{"formula": "VRuIrGa", "sg": "F4̄3m, no. 216", "case": "(110) slab, 8.5 Å thick film", "xc": "DFT (PBEsol)", "electronic DOS in a window of about ±0.2 eV centered on the Fermi energy [states/eV per atom]": 0.683, "maximum local spin moment [Bohr magnetons]": 0.000}
{"formula": "BaMgN4", "sg": "C2", "xc": "DFT (LDA)", "electronic DOS in a window of about ±0.4 eV centered on the Fermi energy [states/eV per atom]": 0.534}
{"formula": "Hf₂Pd₃Ag", "sg": "P4mm, no. 99", "case": "neutral hafnium antisite on the palladium site (next to 1 Ag, 5 Hf and 4 Pd), relative to the pure elements, supercell of 24 atoms", "xc": "PET-OMat-S (machine-learned potential)", "ΔEf [eV]": 2.6}
{"formula": "K₂NaCdF₆", "sg": "I4/m, no. 87", "case": "neutral hydrogen interstitial defect, relative to the pure elements, supercell of 30 atoms", "xc": "DFT (PBEsol)", "ΔEf [eV]": -3.4}
{"formula": "PbCdSnS3", "sg": "P3m1", "xc": "r²SCAN+rVV10", "calculated bandgap [eV]": 0.6}
{"formula": "fluorite-type PtIn₂", "case": "aluminum substitutional on platinum, 1 in every 8 substituted", "xc": "PET-OMat-S (machine-learned potential)", "substitution energy E_sub [eV]": 1.9}
{"formula": "YCuSi", "sg": "P-6m2", "case": "(11-20) surface, 12.2 Å film", "xc": "r²SCAN+SOC", "electronic DOS in a window of about ±0.2 eV centered on the Fermi energy [states/eV per atom]": 0.533}
{"formula": "YbZnSn", "sg": "P6₃mc, no. 186", "case": "(101̄0) slab, 4.0 Å thick film", "xc": "SOGGA", "remark": "doubtful", "electronic DOS in a window of about ±0.2 eV centered on the Fermi energy [states/eV per atom]": 0.524}
{"formula": "Rb₂SrSnTe₄", "sg": "I4̄2m, no. 121", "case": "(100) slab, 13.0 Å thick film", "xc": "HSE12s", "E_vac − E_VBM [eV]": 5.8}
{"formula": "MnIrPtGa", "sg": "I4̄m2, no. 119", "case": "neutral gallium vacancy defect, relative to the pure elements, supercell of 32 atoms", "xc": "DFT (r2SCAN)", "ΔEf [eV]": 2.6}
{"formula": "HfTi₂VO₈", "case": "thin film exposing the (001) face, slab thickness of about 10 Å, indexed in the ordered cell, O atoms nearest the surface replaced with S", "xc": "HISS", "magnetic moment [Bohr magnetons per atom]": 0.1}
{"formula": "Pt₂GeSi₂", "sg": "P2₁/m, no. 11", "xc": "DFT (r2SCAN)", "electronic DOS in a window of about ±0.2 eV centered on the Fermi energy [states/eV per atom]": 0.299}
{"formula": "Pt₂AuGa₂", "sg": "P4/mbm, no. 127", "case": "(100) slab, 3.7 Å thick film", "xc": "r²SCAN+D3(BJ)-ATM", "remark": "doubtful", "work function Φ [eV]": 4.8}
{"formula": "Bi2O2S", "sg": "Pnnm", "case": "(001) surface, 7.6 Å film", "xc": "HISS", "electron affinity [eV]": 2.9}
{"formula": "CaC₂N₂S₂", "sg": "P1̄, no. 2", "xc": "hybrid DFT (HSE06)", "calculated maximum gap around the Fermi energy [eV]": 4.644, "calculated energy of the lowest unoccupied state relative to the highest occupied state [eV]": 4.644}
{"formula": "La₂Au₄Ag₃", "sg": "Fmmm, no. 69", "case": "(001) slab, 21.7 Å thick film", "xc": "r²SCAN+SOC", "work function Φ [eV]": 3.8}
{"formula": "TaSn₂Pt₂Se₁₀", "sg": "P3̄m1, no. 164", "case": "neutral tantalum antisite on the tin site, 45-atom host supercell", "xc": "optB88-vdW", "electronic DOS in a window of about ±0.4 eV centered on the Fermi energy [states/eV per atom]": 0.249}
{"formula": "Ti3Fe2Al", "sg": "P4/mmm", "xc": "DFT (r2SCAN)", "electronic DOS in a window of about ±0.2 eV centered on the Fermi energy [states/eV per atom]": 0.591}
{"formula": "BaYb₂NiO₅", "case": "thin film exposing the (100) face, approximately 7 Å thick", "xc": "MGGAC", "remark": "4f moments left out", "magnetic moment [Bohr magnetons per atom]": 0.2}
{"formula": "φ-AgIn2", "sg": "I4/mcm", "case": "Sr substituting for In, 1 in 16", "xc": "r²SCAN+SOC", "substitution energy E_sub [eV]": -1.4}
{"formula": "Ba₃SrFe₂O₉", "sg": "P3̄m1, no. 164", "case": "neutral oxygen vacancy defect (6-fold site), relative to the pure elements, supercell of 45 atoms", "xc": "DFT (r2SCAN)", "remark": "not the ground state", "ΔEf [eV]": 1.0}
{"formula": "ScSbSe₃", "sg": "P2₁/m, no. 11", "xc": "BEEF-vdW", "heat of formation [eV/atom]": -1.0}
{"formula": "CoIn₆Bi₂", "sg": "P6̄2m, no. 189", "case": "(101̄0) slab, 6.9 Å thick film", "xc": "PBEsol+DMFT", "calculated bandgap [eV]": 0.0}
{"formula": "Al₈C₃N₄", "sg": "R3̄m, no. 166", "case": "bromine substitutional on carbon (4-fold site), 1 in every 9 substituted", "xc": "DFT (PBEsol)", "electronic DOS in a window of about ±0.4 eV centered on the Fermi energy [states/eV per atom]": 0.150}
{"formula": "niobium digermanide", "sg": "P3₂12, no. 153", "case": "bismuth substitutional on germanium, 1 in every 18 substituted", "xc": "DFT (r2SCAN)", "substitution energy E_sub [eV]": 1.8}
{"formula": "Ba₃Nb₄O₁₂", "sg": "Im3̄m, no. 229", "case": "calcium substitutional on barium, 1 in every 6 substituted", "xc": "BEEF-vdW", "remark": "doubtful", "electronic DOS in a window of about ±0.4 eV centered on the Fermi energy [states/eV per atom]": 0.184}
{"formula": "platinum disulphide", "sg": "R3̄m, no. 166", "case": "2D sheet, 3 layers thick", "xc": "r²SCAN+D3(BJ)", "E_vac − E_VBM [eV]": 6.0}
{"formula": "PtNiGe₂", "sg": "P2₁/m, no. 11", "case": "(010) slab, 5.4 Å thick film", "xc": "DFT (r2SCAN)", "electronic DOS in a window of about ±0.2 eV centered on the Fermi energy [states/eV per atom]": 0.522}
{"formula": "Ti₃Mn₃Cr₂", "sg": "R3̄m, no. 166", "xc": "MACE-MPA-0 (machine-learned potential)", "atomic volume [Å^3/atom]": 13}
{"formula": "Cd3ZnS3Te", "sg": "P3m1", "case": "neutral Te-on-S antisite (next to 4 Cd), 32-atom cell, from the pure elements", "xc": "hybrid DFT (HSE06)", "ΔEf [eV]": 0.7}
{"formula": "Co7P4", "sg": "P-6m2", "case": "neutral P vacancy (8-fold site), 33-atom cell, Co-rich", "xc": "DFT (r2SCAN)", "remark": "doubtful: it includes the strain energy of another functional's geometry", "ΔEf [eV]": 1.0}
{"formula": "TaCo₆Si₆", "sg": "P6/mmm, no. 191", "xc": "HISS", "electronic DOS in a window of about ±0.4 eV centered on the Fermi energy [states/eV per atom]": 0.237}